DFT results

Calculations on the reaction CH2* → CH* + H* (decomposition of an adsorbed fragment; the group's H moves to a surface Si atom that is bonded to its site) bridging neighbouring atoms of two dimers in one row (Si and Si) on (001)-(2×1) surface of Si, clean away from the reaction site (A = 2.36 nm² per surface cell) with transition-state theory on HSE06-D3(BJ)//r2SCAN+rVV10 (remark: r2SCAN+rVV10 missed its lab check on barriers; a state with two lone dangling bonds may have a lower, spin-polarized form) yield a log₁₀ of the first-order rate constant for barrier crossing at 400 °C, in s⁻¹ of -2.6, a log₁₀ of the first-order rate constant for barrier crossing at 600 °C, in s⁻¹ of 1.1, a log₁₀ of the first-order rate constant for barrier crossing at 800 °C, in s⁻¹ of 3.4 and a log₁₀ of the first-order rate constant for barrier crossing at 1000 °C, in s⁻¹ of 5.0.
With transition-state theory on rev-vdW-DF2//r2SCAN+rVV10, we obtain for the reaction H* + H* → H2(g) (recombinative desorption) at two neighbouring rebonded atoms at a step's foot (Ge-H and Ge-H) on otherwise Cl-saturated Si(001)(2×1) containing rebonded SB steps (A = 4.73 nm² per surface cell) (remark: r2SCAN+rVV10 missed its lab check on barriers; a state with two lone dangling bonds may have a lower, spin-polarized form) a log₁₀ of the first-order rate constant for barrier crossing at 400 °C, in s⁻¹ of 4.6, a log₁₀ of the first-order rate constant for barrier crossing at 600 °C, in s⁻¹ of 6.8, a log₁₀ of the first-order rate constant for barrier crossing at 800 °C, in s⁻¹ of 8.3 and a log₁₀ of the first-order rate constant for barrier crossing at 1000 °C, in s⁻¹ of 9.2.
Calculations on the etch step (*O)2Si(CH3)2 + HF(g) + NH3(g) → (*O)2SiF(CH3) + CH4(g) + NH3(g) (HF replacing CH3, with NH3 as the proton's relay) on SiO2 (amorphous, Si-CH3 coverage 4.1 nm⁻²) (reacting Si: initial d(Si-O) = 1.64, 1.65 Å, d(Si-C) = 1.84, 1.85 Å, 1.84 Å bond broken, 1.45 nm² supercell) with transition-state theory on HSE06-D3(BJ)//r2SCAN+rVV10 with a CCSD(T) cluster correction (remark: r2SCAN+rVV10 missed its lab check on barriers; a higher saddle may lie on the way; may include the release of crowding strain; one patch of a glass that a learned potential made; one site of one small amorphous model) yield a log10 of the rate constant in s⁻¹ for reaction from the adsorbed state at 25 °C of -15.7, a log10 of the rate constant in s⁻¹ for reaction from the adsorbed state at 250 °C of -4.3 and a log10 of the rate constant in s⁻¹ for reaction from the adsorbed state at 600 °C of 1.8.
Calculations on the etch step *MoO2 + *O → MoO3(g) (the Mo is an adatom, and takes O from the terrace) on Mo(110) bearing 8.0 terrace O per nm² (surface area of 1.12 nm² per cell) with transition-state theory on rev-vdW-DF2//r2SCAN+rVV10 (remark: not checked against measurements; a higher saddle may lie on the way; the products lie above the transition state; the saddle may be that of another motion) yield a log10 of the barrier-crossing rate constant in s⁻¹ at 25 °C of 2.6, a log10 of the barrier-crossing rate constant in s⁻¹ at 250 °C of 6.9 and a log10 of the barrier-crossing rate constant in s⁻¹ at 600 °C of 9.3.